DFT results

- K3Sc3TeSe5 (Cm): PET-OMat-S (machine-learned potential) vt (polycrystal) 2.458 km s⁻¹, Debye temperature from elastic wave velocities 268.2 K
- Sc2ZnSnO6 (No. 146), -1% uniaxial strain parallel to [0001]: PBEsol (remark: without LO-TO splitting) highest phonon wavenumber at q = 0 (without LO–TO splitting) 634 cm^-1
- A15 V3Sb: PBEsol+DMFT largest screened d-shell local moment in the paramagnetic phase 0.164 μB, largest instantaneous d-shell magnetic moment 1.907 μB, m*/m_band 1.303
- HfGeO4 (I41/a), +1.2% uniaxial strain along [100]: HSE06+BSE binding energy Eb of the lowest-energy direct exciton 0.430 eV, lowest dipole-allowed exciton energy 5.786 eV, BSE refractive index at 589 nm 2.111